First-principles data

Crystal, Space group, Theory, Remark, Result
Li4SrSe2I2, P4/mmm, MACE-MPA-0 (machine-learned potential), -, enthalpy of formation -1.37 eV/atom
Tl2Cu2SnS4, Ibam, PW91, doubtful: the gap is so narrow that the bands may be crossed or inverted, calculated Eg (direct) 0.577 eV